Computed values

Formula; Space group; Case; Theory; Remark; Result; lab value
ZrHf3O8; P-42m; neutral vacancy on the O sublattice (10-fold site), 24-site supercell; PBEsol; -; "mean outward shift of the defect site's first shell of neighbours -0.042 Å; largest shift of a host atom 0.103 Å"; -
B3 AlSb(110) surface; -; d_slab = 8.8 Å; r²SCAN; -; surface energy 0.6 J/m²; -
rhombohedral BN; -; two-dimensional structure, 2 monolayers; LDA; -; cleavage energy 0.2 J/m²; -
InAg(11-20) surface; P-6m2; d_slab = 6.3 Å; PBEsol; -; work function 4.0 eV; -
MgZn3O4; Pm-3m; -; WC; -; energy of formation -1.9 eV per atom; -
zincblende CuCl; -; -; PBEsol; -; birefringence (extraordinary less ordinary index) 0.000; -
Sb2S3; P-3m1; two-dimensional structure, 2 monolayers; HSE06@PBE; -; electron affinity 4.9 eV; -
NiCu2; Immm; (100) surface, 5.0 Å film; PBEsol; -; "mean distance to the nearest neighbour 2.408 Å; distance between the film's outermost nuclei 3.615 Å; shortest distance between two atoms 2.372 Å"; -
B2NP(11-20) surface; R3m; d_slab = 8.7 Å; HSE06; -; electron affinity 4.2 eV; -
hexagonal ZnSe; -; -; r²SCAN; -; energy of formation -0.8 eV per atom; ZnSe (F-43m): formation enthalpy -163 kJ/mol
Ga4In3AlAs8; R3m; -; MACE-MPA-0 (machine-learned potential); -; "shear modulus (Hill average) 24.65 GPa; Young's modulus (Hill average) 64.57 GPa; elastic constant C11 96.89 GPa; elastic constant C12 39.17 GPa; elastic constant C13 31.75 GPa; elastic constant C33 110.7 GPa"; -
ThCr2Si2; I4/mmm; Ta substituting for Th, 1 in 5; PBEsol; -; substitution energy 2.5 eV; -
hexagonal WO3; P6/mmm; (11-20) surface, 12.3 Å film; PBEsol; -; ionization potential 6.5 eV; -
TaNbN; P31m; -; rSCAN; -; density of states within about 0.4 eV of the Fermi level 0.376 states/eV per atom; -
alpha-PbF2(001) surface; Pnma; d_slab = 3.9 Å; AM05; -; surface energy 0.2 J/m²; -
Sn3SiGe4; P-43m; substitutional Ga on the Sn site, site fraction 1/12; PBE; doubtful; density of states within about 0.4 eV of the Fermi level 0.133 states/eV per atom; -
PdCo(10-10) surface; R-3m; d_slab = 4.6 Å; MEAM (force field); -; surface energy 2.0 J/m²; -
TaLaO4(010) surface; P2/c; d_slab = 17.0 Å; r²SCAN+rVV10; -; electron affinity 2.7 eV; -
SnPbSSe(11-20) surface; R3m; d_slab = 8.5 Å; r²SCAN+rVV10; doubtful: it includes the strain energy of another functional's geometry; surface energy 0.4 J/m²; -
MoW2Si6(001) surface; C222; d_slab = 19.9 Å; PET-OMat-S (machine-learned potential); -; surface energy 1.6 J/m²; -
BiSbSe3(100) surface; Pnma; d_slab = 11.6 Å; WC; -; ionization potential 5.3 eV; -
AlGaNP; P3m1; -; PBEsol; -; bulk modulus 114 GPa; -
SiO2; P6322; neutral O vacancy (site 1 of 2), 36-atom cell, Si-rich; PBE; -; defect formation energy 0.8 eV; -
Al4PAs3; Amm2; -; PBEsol; -; bulk modulus 76 GPa; -